Calculated properties

With r2SCAN+rVV10, we obtain for monoclinic C13H10N4 in Cc a mean Bader charge (C) of 0.24 e, a mean Bader charge (H) of 0.08 e and a mean Bader charge (N) of -0.99 e.
Calculations on rhombohedral CsKGa2I8 in R-3 with r2SCAN+rVV10 yield a mean Bader charge (Cs) of 0.85 e, a mean Bader charge (K) of 0.84 e, a mean Bader charge (Ga) of 1.05 e and a mean Bader charge (I) of -0.48 e.
With r2SCAN+rVV10, we obtain for monoclinic C16H12F5NO2 in P21 a mean Bader charge (C) of 0.38 e, a mean Bader charge (H) of 0.08 e, a mean Bader charge (O) of -1.20 e, a mean Bader charge (N) of -1.34 e and a mean Bader charge (F) of -0.67 e.
With r²SCAN, we obtain for tetragonal CaGaSn2 in I4/mmm a mean Bader charge (Ca) of 1.31 e, a mean Bader charge (Ga) of -0.32 e and a mean Bader charge (Sn) of -0.50 e.